DFT results

* Cs3AuF8 (P63mc): DFT-r2SCAN volume 21.2 Å³/atom
* iron(III) fluoride (R-3, #148): r2SCAN+U+rVV10 shifted to the HSE06 gap refractive index at long wavelengths 1.55, electronic permittivity 2.39, refractive index at 589 nm 1.57, birefringence at long wavelengths 0.073, birefringence at 589 nm 0.079, Abbe number 36; vs measured: FeF3 (rhombohedral, R-3c): refractive index 1.54 (single crystal, at 525 nm)
* Ta4Mo3Rh (Pmmm): DFT-r2SCAN unscreened plasma energy of free electrons 4.99 eV, least unscreened plasma energy over polarisations 4.70 eV, lowest plasmon 23.35 eV, plasmonic quality −ε1/ε2 at 633 nm 0.07, sunlight absorbed by an opaque piece 37 %, daylight through a 10 nm film 14 %
* Ca2Pt4Zn5 (Fmmm): DFT-r2SCAN plasma frequency 3.90 eV, rms Fermi velocity 7.06 ×10⁵ m/s, resistivity times mean free path 24.4 ×10⁻¹⁶ Ω m², lowest plasma frequency 2.15 eV, highest plasma frequency 5.56 eV, resistivity times mean free path along best axis 13.2 ×10⁻¹⁶ Ω m²
* Sr3Al2NpO9 (P-3m1, #164): DFT-HSE06 theoretical band gap 3.20 eV
* dicopper antimonide (C2/m, #12): r2SCAN+rVV10 states at Fermi level with spin-orbit coupling 0.31 per eV per atom
* Li2EuGe (Pmmn): DFT-HSE06 theoretical band gap 0.00 eV
* ScZrMnCo3 (R3m, #160): DFT-r2SCAN interband ε2 (3 eV) 17, interband ε2 (5 eV) 8.7